Simulation summary

| formula | space group | theory | volume per atom [Å3/atom] |
|---|---|---|---|
| orthorhombic SrLaPd2As2 | Imm2 | DFT-PBEsol | 22 |